{"formula": "Ti₂SiC MAX phase", "xc": "PET-OMAD-S (machine-learned potential)", "energy of formation [eV per atom]": -0.90}